Crystal & Space group & System & observed & Method & Remark & Electron effective mass [electron masses] \\
\hline
CaNa2I4 & C2/m & - & - & EV93 & doubtful & 0.92 \\
PbCd3SeTe3 & Pmm2 & +1% biaxial strain in the (001) plane & - & HSE06 & doubtful & 0.27 \\
Sc$_{2}$Al$_{3}$BN$_{6}$ & No. 146 & +2% biaxial strain parallel to (0001) & - & r2SCAN & - & 1.55 \\
Sn$_{3}$P$_{4}$ & No. 215 & +1.6% biaxial strain parallel to (111) & - & PBEsol & - & 0.32 \\
Zn$_{4}$GaAlO$_{7}$ & No. 194 & constrained to the Zn$_{4}$InAlO$_{7}$ lattice & - & r2SCAN & - & 0.26 \\
InAl$_{5}$As$_{3}$P$_{3}$ & No. 156 & -0.75% [11$\bar{2}$0] uniaxial strain & - & HSE06 & doubtful & 0.32 \\
CsRbAg$_{2}$SSe & No. 38 & - & - & r2SCAN & - & 0.47 \\
wurtzite-derived Mg$_{2}$PN$_{3}$ & - & +2.4% (100) biaxial strain, out-of-plane dimension fixed & - & r2SCAN & - & 0.37 \\
CdInGaGeN$_{4}$ & No. 82 & - & - & PBEsol & - & 0.08 \\
Ag2CdSiS3Te & Cm & +1.6% biaxial strain in the (001) plane & - & r2SCAN & - & 0.18 \\
C$_{5}$H$_{11}$NO$_{2}$ & No. 14 & at p = 2 GPa & - & rVV10 & doubtful: two programs disagree under rVV10 & 3.33 \\
CdTiO$_{3}$ & No. 62 & +1.6% [001] uniaxial strain & - & mBJ & - & 1.10 \\
wurtzite CdTe & - & -0.8% biaxial strain parallel to (10$\bar{1}$0) & unstrained CdTe (zincblende, F-43m): electron mass 0.1 m_e (300 K) & r2SCAN & - & 0.09 \\
HfTiPtS$_{6}$ & No. 8 & - & - & r2SCAN+rVV10 & doubtful & 0.77 \\
K$_{2}$O$_{8}$IBr & No. 119 & - & - & TPSS & - & 0.77 \\
NaSnF$_{2}$Br & No. 11 & - & - & TM & - & 0.67 \\